ZrRh3Zn2 (P-3m1), Nb substituting for Zr, 1 in 6
functional: mTASK
density of states within about 0.4 eV of the Fermi level: 0.313 states/eV per atom

Cu2Ag5Co7 (P3m1), Ni at the Co position (NiCo) (site 1 of 7), 14.3% Ni doping
functional: r²SCAN
density of states within about 0.4 eV of the Fermi level: 0.615 states/eV per atom
spin polarisation near the Fermi level: -55.37 %
net spin moment of the cell: 11.97 μB
largest spin moment on one atom: 2.038 μB

Ta3TiZrSi4 (P21)
functional: LDA
density of states within about 0.4 eV of the Fermi level: 0.410 states/eV per atom

ordered W0.75Mo0.25N (Pmn21), neutral Mo vacancy defect (VMo), periodic cell with 32 atoms
functional: vdW-DF2
density of states within about 0.4 eV of the Fermi level: 0.462 states/eV per atom